formula, symmetry, functional, volume per atom [A^3/atom]
GaZnTi, P63/mmc, HSEsol, 14.7